Computed values

When an O atom (bonded to 1 Ga and 3 Zn at 1.97 to 2.05 Å) in non-crystalline In–Ga–Zn oxide with [In]:[Ga]:[Zn] = 1:1:2 (quenched, defect-free, sample ID 5) is calculated with DFT-r2SCAN (remark: such values missed their lab check; a learned potential made the glass), the C_Q(¹⁷O) is -3.08 MHz and the quadrupolar asymmetry parameter ηQ is 0.81.

We ran r²SCAN+rVV10//rev-vdW-DF2 on *CH3NHCH → *CH3NHC + *H over Ru(10-11) (remark: not checked against measurements) and found that its ΔE of reaction with adsorbates at infinite separation is -0.74 eV.

When an isolated pair of neutral Cl and Xe atoms (lowest electronic state found, head-on collision, by centre-of-mass energy) is calculated with scalar-relativistic MP2 (remark: not checked against measurements), the minimum internuclear distance at a collision energy of 1000 eV is 0.595 Å.

When interstitial cobalt (Co_{i}) in ZrB2 [P6/mmm] is calculated with PBEsol on r²SCAN geometries (remark: not checked against measurements; may not be converged with the cell's size; it pushes an atom of B off its site), the E_sol(Co) vs. bulk Co is 6.25 eV.

We ran r²SCAN+rVV10 on the removal of one surface atom as HfF4(g) on initially bare amorphous HfO2, after adsorbing 10.0 HF per nm² (1.20 nm² cell) (remark: not checked against measurements; a rebuilt layer, which a real surface needn't reach; an upper bound; one patch of a glass that a learned potential made) and found that its energy cost of removal at the easiest site found, with any ligands abstracted from the surface is 3.29 eV.

We ran r²SCAN-D4//ωB97X-D3(BJ) on the gas-phase dissociative electron attachment e⁻ + MoOCl(OMe) → MoCl(OMe) + O⁻ (remark: not checked against measurements) and found that its thermochemical threshold at 0 K is 5.33 eV.

When the reaction CoCp(CO)2* + H* → Co(CO)2* + CpH* on Co/Si-terminated CoSi2(110) is calculated with harmonic transition-state theory on optB88-vdW//rev-vdW-DF2 (remark: the same calculation in rev-vdW-DF2 missed its lab check on barriers; the saddle is only one stage's, and another may be higher; DFT didn't follow the whole path), the lg(kf/s⁻¹) at 200 °C, site-normalised, unit coverages is 5.8, the lg(kf/s⁻¹) at 300 °C, site-normalised, unit coverages is 7.2, the lg(kf/s⁻¹) at 400 °C, site-normalised, unit coverages is 8.1 and the log10 of the backward rate constant in site⁻¹ s⁻¹ at 300 °C and unit coverages is 1.2.

When w-GaN:La with La at 8.33% of cation sites ((0001) film, equibiaxial strain +1%, one SQS realization (Ga44La4N48), single polarization domain) is calculated with r²SCAN+rVV10 (remark: this method missed its lab check), the clamped-film piezoelectric coefficient d33,f along the film normal is 3.22 pm/V.

We ran r²SCAN+rVV10 on the reaction O-H* + ZrCl4 → O-ZrCl3* + HCl (first ligand exchange) on hydroxylated β-Ga2O3(010) with 5.8 terminal and 5.8 bridging OH/nm² (1.37 nm² simulation cell) (remark: other bonds change too) and found that its ΔZPE‡ (transition state minus adsorbed state) is -0.10 eV, its ZPE(TS) − ZPE(separated reactants) is -0.07 eV and its ZPE correction to the reaction energy, separated reactants → separated products is -0.10 eV.

When one N2 molecule on free-standing pristine hexagonal bilayer SiO2 is calculated with RPBE-D3(0) on r²SCAN+rVV10 geometries (remark: r2SCAN+rVV10 missed its lab check on the few such cases measured; partly strain, at r2SCAN+rVV10's lattice constant), the ΔE (free gas → permeation TS) is 0.94 eV, the ΔE‡ for passage through the sheet from the physisorption well is 1.06 eV and the overall translocation barrier relative to the in-pore binding site is 0.73 eV.

When the 3C polytype of SiC (F-43m) in which aluminum substitutes for 0.926% of the carbon atoms (4.5×10²⁰ dopants per cm³) (periodic dopants in charge state q = 0, undoped lattice parameters from r2SCAN, w/o SOC) is calculated with LAK on r²SCAN geometries (remark: not checked against measurements), the doping-induced shift of the lowest level of the split conduction band edge (minority spin) is -0.043 eV, the spectral weight of the lowest level of the split conduction band edge (minority spin) is 32 %, the ΔE on doping, 2nd-lowest split CBM level (minority spin) is 0.024 eV and the spectral weight of the second-lowest CBM-derived level (minority spin) is 66 %.

We ran one-shot HSE06 on r²SCAN+rVV10 orbitals and geometries on an unsupported (100) nanosheet of 8 cation layers taken from cubic rock-salt MgO (Fm-3m) (2×2 in-plane cell, 1 excess O bonded as peroxide on each of the two surfaces per 35 Å²) (remark: not checked against measurements; the k-mesh can miss a band edge) and found that its Eea relative to the bulk conduction-band edge (mean of both sides) is 0.65 eV.

When C2H4 bound to the silicon-terminated (10-11) face of hexagonal-phase MoSi2 is calculated with rev-vdW-DF2, the adsorption zero-point energy difference, adsorbed minus free state is 0.07 eV, the net Bader charge of the adsorbate is -1.15 e, the work function shift on adsorption at 1 adsorbate per 1.07 nm² is -0.50 eV and the largest harmonic frequency of the adsorbed species is 3001 1/cm.

When the reaction Cl* + H* → HCl(g) (recombinative desorption) at neighbouring atoms of two dimers in one row (Si-Cl and Si-H) on otherwise H-passivated Si(001) 2×1 strained −3.0% in plane (2.22 nm² simulation cell) is calculated with HSE06-D3(BJ)//r²SCAN+rVV10 with a CCSD(T) cluster correction (remark: r2SCAN+rVV10 missed its lab check on barriers; a state with two lone dangling bonds may have a lower, spin-polarized form; the saddle may be that of another motion), the E_act is 3.14 eV and the ΔE‡_rev (adsorbed products) is 0.01 eV.

We ran transition-state theory on r²SCAN+rVV10 on the reaction N-H* + Hf(OMe)4 → N-Hf(OMe)3* + MeOH (first ligand exchange) on β-Si3N4(0001) with 6.0 NH2 and 6.0 NH per nm² (1.50 nm² cell) (remark: this method missed its lab check on barriers; the products lie above the transition state) and found that its lg(k/s⁻¹), adsorbed state → TS, at 100 °C is 3.7, its lg(k/s⁻¹), adsorbed state → TS, at 200 °C is 5.6, its lg(k/s⁻¹), adsorbed state → TS, at 300 °C is 6.9 and its lg(k/s⁻¹), adsorbed state → TS, at 400 °C is 7.8.

We ran rev-vdW-DF2 on *CF4 → *CF3 + *F over Rh(211) and found that its F–C distance in the transition state, breaking bond is 2.22 Å, its magnitude of the imaginary vibrational wavenumber at the saddle point, slab kept rigid is 99 1/cm, its net Bader charge of the adsorbate at the transition state is -0.47 e and its zero-point energy correction to the forward activation energy is -0.09 eV.

We ran transition-state theory on r²SCAN+rVV10 on the reaction [C4H12NSi]* + Mo(NMe2)4 → NMe2* + [C4H12NSi]Mo(NMe2)3* (Mo(NMe2)4 = tetrakis(dimethylamido)molybdenum) at a full inhibitor layer of bis(dimethylamino)dimethylsilane (bound by SiMe2(NMe2)2 → SiC4H12N* + C2H6N*; 1.1 per nm²), less one molecule per cell, on TiN(100) (clean surface) (1.78 nm² periodic slab, gas held at 10 Pa) (remark: not checked against measurements; from a constrained structure, not a true saddle; the final products' energy is unknown; with estimated vibrations) and found that its log10 of the site-normalized net reaction rate in s⁻¹ at 150 °C, with competing channels neglected is -61.5, its log10 of the site-normalized net reaction rate in s⁻¹ at 250 °C, with competing channels neglected is -47.2 and its log10 of the site-normalized net reaction rate in s⁻¹ at 350 °C, with competing channels neglected is -37.5.

We ran r²SCAN + harmonic transition-state theory on V_O defect in the interface region of a-Al2O3 on a-InGa3Zn2O8 (5.1 Å into the amorphous Al2O3 from interface 2, total charge 0, reaction: the O vacancy + H2 → 2 H on its cations) (remark: one path at one site in one model; only H's modes are counted; no tunnelling; not checked against measurements) and found that its reverse H/D kinetic isotope effect at 125 °C is 2.2 and its reverse H/D kinetic isotope effect at 400 °C is 1.8.

We ran rev-vdW-DF2 on the reaction CH2OH* → CHOH* + H* on Al/Co-terminated CoAl(110) (remark: not checked against measurements) and found that its ΔE of reaction with adsorbates at infinite separation is -0.32 eV.

When an intermediate of the gas-phase insertion MoOCl3 + SiCl2 → MoO(SiCl3)Cl2 (doublet, with both the old and the new bonds) is calculated with PBE0-D3(BJ)//ωB97X-D3(BJ) (remark: not checked against measurements), the relative enthalpy at 298 K (vs. separated reactants) is -140.0 kJ/mol.

We ran DFT-PBEsol on Ti-substituted Hf0.5Zr0.5O2 with the tetragonal P42/nmc structure and an Ti cation fraction of 6.25% (epitaxial constraint: polar phase (111), biaxial strain +1%, orientation of lowest energy for this phase, 1 SQS, Hf15Zr15Ti2O64) (remark: not checked against measurements) and found that its calculated Eg (counting any defect levels) is 3.35 eV.

We ran DFT (LDA) on layered hexagonal AlN co-doped with 8.33 cat% Mg and 8.33 cat% Si, held flat (zero stress, one Al40Mg4Si4N48 special quasirandom structure (SQS)) (remark: not checked against measurements) and found that its a-axis length is 3.284 Å and its lattice constant c is 4.100 Å.

When a free-standing (110) film of 8 cation layers cut from polar orthorhombic (Pca21) ZrO2 (polar axis c, bare) is calculated with r²SCAN+rVV10 (remark: this method missed its lab check), the interlayer relaxation between cation layers 1 and 2 relative to the bulk (numbered from the surface, averaged over both faces) is -17.2 %, the interlayer relaxation between cation layers 2 and 3 relative to the bulk (numbered from the surface, averaged over both faces) is 8.0 %, the interlayer relaxation between cation layers 3 and 4 relative to the bulk (numbered from the surface, averaged over both faces) is -5.6 % and the interlayer relaxation between cation layers 4 and 5 relative to the bulk (numbered from the surface, averaged over both faces) is 3.5 %.

When Al(CH3)3Cl adspecies on the Al termination of Al3Ta(110) is calculated with rev-vdW-DF2, the net Bader charge of the adsorbate is -0.90 e, the work function shift on adsorption at 1 adsorbate per 1.4 nm² is 0.64 eV and the largest harmonic frequency of the adsorbed species is 3009 1/cm.

We ran r²SCAN-D4//ωB97X-D3(BJ) on the gas-phase dissociative ionization e⁻ + RuMeCl → RuMe + Cl⁺ + 2 e⁻ (remark: not checked against measurements; a ground state's spin is unsure) and found that its thermochemical threshold at 0 K is 16.85 eV.

We ran DD-r²SCAN on phosphorus at the oxygen position (P_{O}) in InGaZnO4 [P2/m] (ordered-cation cell, O site, neighbours 2 Ga + 2 Zn, d_avg = 2.03 Å, M = 0 μB (q = +1), M = 1 μB (q = 0), metastable at q = +1) (remark: one charge is never the lowest (negative U)) and found that its configuration-coordinate difference ΔQ between the q = +1 and q = 0 equilibrium geometries is 8.20 amu^½ Å and its largest atom displacement on changing charge state, +1/0 is 0.68 Å.

When one tin atom on an unsupported 1H-MoSe2 monolayer with two neighbouring columns of selenium removed is calculated with HSE06+rVV10 on r²SCAN+rVV10 geometries (remark: the same calculation in r2SCAN+rVV10 missed its lab check), the E_sheet + E_free atom − E_sheet+atom at the most stable site is 3.98 eV, the ETS − E_free atom for penetration through the sheet is -2.66 eV, the most favorable site energy, adatom on the perfect sheet as reference is -2.87 eV and the energy of the penetration transition state referenced to the adatom on the pristine sheet is -1.55 eV.

When B occupying Si sites at the coincidence-lattice interface of tetragonal WSi2(110) against Ti-terminated TiN(111) (areal solute density 1/0.71 nm⁻², commensurate 4:9 surface cells, θ = 0.2°, ε(TiN) = 1.2%, 0.4%) is calculated with RPBE (remark: not checked against measurements; an idealized interface, with no sites tried inside the TiN), the solute segregation energy to the energetically preferred site from a substitutional site in bulk WSi2 (negative if bound) is -0.74 eV.

When gaseous PH2Et (name: ethylphosphine) is calculated with ωB97M-V//ωB97X-D3(BJ), the vertical IE is 9.47 eV.

When w-AlN:Gd with Gd at 33.3% of cation sites ((0001) film, equibiaxial strain +2%, one SQS realization (Al32Gd16N48), single polarization domain) is calculated with DFT-PBEsol (remark: the same calculation in r2SCAN+rVV10 missed its lab check), the clamped-film piezoelectric coefficient d33,f along the film normal is 11.51 pm/V.

We ran harmonic transition-state theory on r²SCAN+rVV10//rev-vdW-DF2 on CH2NH2* dissociation to CHNH2* + H* over Si-terminated HfSi(210) (lattice constants b < c < a) (remark: the same calculation in rev-vdW-DF2 missed its lab check on barriers) and found that its log10 kf(200 °C) in s⁻¹ is 5.5, its log10 kf(300 °C) in s⁻¹ is 6.8, its log10 kf(400 °C) in s⁻¹ is 7.7 and its log10 of the backward rate constant in site⁻¹ s⁻¹ at 300 °C and unit coverages is 4.0.

We ran RPBE on r²SCAN+rVV10 geometries on single Ga atom on freestanding 1T-PtSe2 monolayer with one Se vacancy in the top Se layer (remark: the same calculation in r2SCAN+rVV10 missed its lab check; may not be converged) and found that its E_sheet + E_free atom − E_sheet+atom at the most stable site is 2.50 eV, its ETS − E_free atom for penetration through the sheet is -1.17 eV, its most favorable site energy, adatom on the perfect sheet as reference is -1.30 eV and its energy of the penetration transition state referenced to the adatom on the pristine sheet is 0.03 eV.